Simulation summary

hybrid DFT (HSE06) predicts that the nitrogen-vacancy pair (N_O–V_Al) in theta-Al₂O₃ (charge +1, spin 1/2, on the Al site with 4 O at a mean 1.77 Å and the O site with 3 Al at a mean 1.83 Å, about C1 symmetry, nucleus: O with 1 N at 1.20 Å and 2 Al at 2.00 to 2.07 Å, 1.2 Å from the atom with the most spin) (remark: the sign means little, as η is near 1) has a quadrupole coupling eQVzz/h of ¹⁷O of -5.61 MHz and a field-gradient asymmetry η of 0.98.